Simulation summary

We ran r²SCAN on ZrAgAu2 (space group Pmmn, No. 59) (remark: metallic, and in good metals electrons carry most of the heat) and found that its ratio of bulk modulus to shear modulus is 3.51, its longitudinal wave velocity is 3.86 km/s, its transverse sound velocity is 1.76 km/s, its average elastic wave velocity vm is 1.98 km/s, its θD is 224 K and its κ_min is 0.59 W/mK.
We ran r2SCAN+rVV10 on Cd4Te3S (space group Pmn2_1, No. 31) and found that its ratio of bulk modulus to shear modulus is 3.39, its longitudinal wave velocity is 3.40 km/s, its transverse sound velocity is 1.57 km/s, its average elastic wave velocity vm is 1.76 km/s, its θD is 166 K and its κ_min is 0.36 W/mK.
When hexagonal copper(I) ferrite is calculated with r2SCAN+U, the ratio of bulk modulus to shear modulus is 3.06, the longitudinal wave velocity is 6.48 km/s, the transverse sound velocity is 3.09 km/s, the average elastic wave velocity vm is 3.48 km/s, the θD is 460 K and the κ_min is 1.4 W/mK.
When La2Pd6P (space group R-3m, No. 166) is calculated with r²SCAN (remark: metallic, and in good metals electrons carry most of the heat), the ratio of bulk modulus to shear modulus is 4.41, the longitudinal wave velocity is 4.16 km/s, the transverse sound velocity is 1.74 km/s, the average elastic wave velocity vm is 1.96 km/s, the θD is 221 K and the κ_min is 0.61 W/mK.
We ran r²SCAN on KVP2S7 (space group C2) and found that its ratio of bulk modulus to shear modulus is 1.78, its longitudinal wave velocity is 3.87 km/s, its transverse sound velocity is 2.20 km/s, its average elastic wave velocity vm is 2.44 km/s, its θD is 251 K and its κ_min is 0.55 W/mK.
When MoPt3Zn2 (space group P4/mmm, No. 123) is calculated with r²SCAN (remark: metallic, and in good metals electrons carry most of the heat), the ratio of bulk modulus to shear modulus is 2.37, the longitudinal wave velocity is 4.72 km/s, the transverse sound velocity is 2.45 km/s, the average elastic wave velocity vm is 2.74 km/s, the θD is 335 K and the κ_min is 0.90 W/mK.
We ran r2SCAN+U on CaNi2O4 (space group Pbcm, No. 57) and found that its ratio of bulk modulus to shear modulus is 1.75, its longitudinal wave velocity is 7.05 km/s, its transverse sound velocity is 4.01 km/s, its average elastic wave velocity vm is 4.46 km/s, its θD is 615 K and its κ_min is 1.8 W/mK.
When MgZrPtZn (space group F-43m) is calculated with r²SCAN (remark: metallic, and in good metals electrons carry most of the heat), the ratio of bulk modulus to shear modulus is 2.80, the longitudinal wave velocity is 4.56 km/s, the transverse sound velocity is 2.24 km/s, the average elastic wave velocity vm is 2.52 km/s, the θD is 291 K and the κ_min is 0.76 W/mK.
We ran r²SCAN on Tm6Co2Ga (space group Immm) (remark: metallic, and in good metals electrons carry most of the heat) and found that its ratio of bulk modulus to shear modulus is 1.83, its longitudinal wave velocity is 3.34 km/s, its transverse sound velocity is 1.88 km/s, its average elastic wave velocity vm is 2.09 km/s, its θD is 220 K and its κ_min is 0.49 W/mK.
We ran r2SCAN+rVV10 on Ba6Nb5S17 (space group P1, No. 1) and found that its ratio of bulk modulus to shear modulus is 2.99, its longitudinal wave velocity is 3.84 km/s, its transverse sound velocity is 1.85 km/s, its average elastic wave velocity vm is 2.08 km/s, its θD is 213 K and its κ_min is 0.50 W/mK.
We ran r²SCAN on Sc3AuAl3Ge2 (space group P-62m, No. 189) (remark: metallic, and in good metals electrons carry most of the heat) and found that its ratio of bulk modulus to shear modulus is 1.94, its longitudinal wave velocity is 5.50 km/s, its transverse sound velocity is 3.04 km/s, its average elastic wave velocity vm is 3.38 km/s, its θD is 385 K and its κ_min is 0.94 W/mK.
We ran r2SCAN+U+rVV10 on iron dichloride (FeCl2) (space group C2/m, No. 12) and found that its ratio of bulk modulus to shear modulus is 2.61, its longitudinal wave velocity is 3.49 km/s, its transverse sound velocity is 1.76 km/s, its average elastic wave velocity vm is 1.97 km/s, its θD is 211 K and its κ_min is 0.50 W/mK. When FeCl2 (R-3m) is measured, the Debye temperature is 200 K (effective value, from Fe-57 second-order Doppler shift, Mössbauer thermal shift).
When Ca3Mg2Pd4 (space group C2/m, No. 12) is calculated with r²SCAN (remark: metallic, and in good metals electrons carry most of the heat), the ratio of bulk modulus to shear modulus is 2.41, the longitudinal wave velocity is 4.22 km/s, the transverse sound velocity is 2.18 km/s, the average elastic wave velocity vm is 2.44 km/s, the θD is 259 K and the κ_min is 0.61 W/mK.
When SmMn6Ge6 (space group P6/mmm, No. 191) is calculated with r²SCAN (remark: metallic, and in good metals electrons carry most of the heat), the ratio of bulk modulus to shear modulus is 1.39, the longitudinal wave velocity is 5.63 km/s, the transverse sound velocity is 3.41 km/s, the average elastic wave velocity vm is 3.77 km/s, the θD is 457 K and the κ_min is 1.2 W/mK.
We ran r²SCAN on Hf3Ti3GaSb2 (space group P-62m) (remark: metallic, and in good metals electrons carry most of the heat) and found that its ratio of bulk modulus to shear modulus is 1.83, its longitudinal wave velocity is 4.86 km/s, its transverse sound velocity is 2.73 km/s, its average elastic wave velocity vm is 3.04 km/s, its θD is 336 K and its κ_min is 0.79 W/mK.
When barium aluminum sulfide (BaAl2S4) (space group Cccm, No. 66) is calculated with r2SCAN+rVV10, the ratio of bulk modulus to shear modulus is 1.76, the longitudinal wave velocity is 4.76 km/s, the transverse sound velocity is 2.71 km/s, the average elastic wave velocity vm is 3.01 km/s, the θD is 306 K and the κ_min is 0.66 W/mK.
We ran r²SCAN on Ba2RhGa3 (space group P63/mmc) (remark: metallic, and in good metals electrons carry most of the heat) and found that its ratio of bulk modulus to shear modulus is 1.79, its longitudinal wave velocity is 3.37 km/s, its transverse sound velocity is 1.90 km/s, its average elastic wave velocity vm is 2.12 km/s, its θD is 217 K and its κ_min is 0.47 W/mK.
When Hf2Fe3Si4 (space group Cmce, No. 64) is calculated with r²SCAN (remark: metallic, and in good metals electrons carry most of the heat), the ratio of bulk modulus to shear modulus is 1.89, the longitudinal wave velocity is 5.94 km/s, the transverse sound velocity is 3.31 km/s, the average elastic wave velocity vm is 3.68 km/s, the θD is 461 K and the κ_min is 1.2 W/mK.
We ran r²SCAN on Sr2CuAsN (space group P2_1/m, No. 11) (remark: metallic, and in good metals electrons carry most of the heat) and found that its ratio of bulk modulus to shear modulus is 1.86, its longitudinal wave velocity is 4.55 km/s, its transverse sound velocity is 2.55 km/s, its average elastic wave velocity vm is 2.83 km/s, its θD is 301 K and its κ_min is 0.68 W/mK.
When MgNi2P (space group Pnma, No. 62) is calculated with r²SCAN (remark: metallic, and in good metals electrons carry most of the heat), the ratio of bulk modulus to shear modulus is 2.18, the longitudinal wave velocity is 6.48 km/s, the transverse sound velocity is 3.46 km/s, the average elastic wave velocity vm is 3.86 km/s, the θD is 495 K and the κ_min is 1.4 W/mK.
When Ca4Mg3Zn2 (space group C2/m) is calculated with r²SCAN (remark: metallic, and in good metals electrons carry most of the heat), the ratio of bulk modulus to shear modulus is 2.47, the longitudinal wave velocity is 4.05 km/s, the transverse sound velocity is 2.08 km/s, the average elastic wave velocity vm is 2.33 km/s, the θD is 227 K and the κ_min is 0.49 W/mK.
We ran r²SCAN on RhCu2Zn4 (space group Cmmm, No. 65) (remark: metallic, and in good metals electrons carry most of the heat) and found that its ratio of bulk modulus to shear modulus is 2.96, its longitudinal wave velocity is 4.70 km/s, its transverse sound velocity is 2.27 km/s, its average elastic wave velocity vm is 2.55 km/s, its θD is 315 K and its κ_min is 0.89 W/mK.
We ran r2SCAN+U on C4AF (Ca2FeAlO5) (space group Ima2, No. 46) and found that its ratio of bulk modulus to shear modulus is 1.92, its longitudinal wave velocity is 8.02 km/s, its transverse sound velocity is 4.45 km/s, its average elastic wave velocity vm is 4.95 km/s, its θD is 644 K and its κ_min is 1.8 W/mK.
When Pd8P2Te (space group C2/m, No. 12) is calculated with r²SCAN (remark: metallic, and in good metals electrons carry most of the heat), the ratio of bulk modulus to shear modulus is 4.61, the longitudinal wave velocity is 4.26 km/s, the transverse sound velocity is 1.75 km/s, the average elastic wave velocity vm is 1.98 km/s, the θD is 236 K and the κ_min is 0.69 W/mK.
When Sr3Zn2Ga2 (space group C2/m) is calculated with r²SCAN (remark: metallic, and in good metals electrons carry most of the heat), the ratio of bulk modulus to shear modulus is 1.70, the longitudinal wave velocity is 3.67 km/s, the transverse sound velocity is 2.11 km/s, the average elastic wave velocity vm is 2.34 km/s, the θD is 227 K and the κ_min is 0.47 W/mK.
When Co3O5F (space group P2/m) is calculated with r2SCAN+U, the ratio of bulk modulus to shear modulus is 1.74, the longitudinal wave velocity is 7.81 km/s, the transverse sound velocity is 4.46 km/s, the average elastic wave velocity vm is 4.95 km/s, the θD is 716 K and the κ_min is 2.2 W/mK.
When antiperovskite manganese copper nitride (space group Pm-3m, No. 221) is calculated with r²SCAN (remark: metallic, and in good metals electrons carry most of the heat), the ratio of bulk modulus to shear modulus is 1.34, the longitudinal wave velocity is 6.31 km/s, the transverse sound velocity is 3.86 km/s, the average elastic wave velocity vm is 4.27 km/s, the θD is 552 K and the κ_min is 1.5 W/mK.
We ran r²SCAN on Sc2Ga5Al (space group Pbam, No. 55) (remark: metallic, and in good metals electrons carry most of the heat) and found that its ratio of bulk modulus to shear modulus is 1.66, its longitudinal wave velocity is 5.16 km/s, its transverse sound velocity is 2.98 km/s, its average elastic wave velocity vm is 3.31 km/s, its θD is 384 K and its κ_min is 0.94 W/mK.
When La2Cu3Au (space group Fmmm) is calculated with r²SCAN (remark: metallic, and in good metals electrons carry most of the heat), the ratio of bulk modulus to shear modulus is 4.22, the longitudinal wave velocity is 3.45 km/s, the transverse sound velocity is 1.47 km/s, the average elastic wave velocity vm is 1.66 km/s, the θD is 177 K and the κ_min is 0.46 W/mK.
We ran r²SCAN on BaGe2F6 (space group C2/c) and found that its ratio of bulk modulus to shear modulus is 2.16, its longitudinal wave velocity is 3.18 km/s, its transverse sound velocity is 1.70 km/s, its average elastic wave velocity vm is 1.90 km/s, its θD is 217 K and its κ_min is 0.54 W/mK.
When Cr2MoO8 (space group Cmm2, No. 35) is calculated with r2SCAN+U+rVV10, the ratio of bulk modulus to shear modulus is 2.01, the longitudinal wave velocity is 5.65 km/s, the transverse sound velocity is 3.09 km/s, the average elastic wave velocity vm is 3.45 km/s, the θD is 436 K and the κ_min is 1.2 W/mK.
We ran r²SCAN on Y8P3NS4 (space group R-3m) (remark: metallic, and in good metals electrons carry most of the heat) and found that its ratio of bulk modulus to shear modulus is 1.45, its longitudinal wave velocity is 6.35 km/s, its transverse sound velocity is 3.81 km/s, its average elastic wave velocity vm is 4.21 km/s, its θD is 454 K and its κ_min is 1.0 W/mK.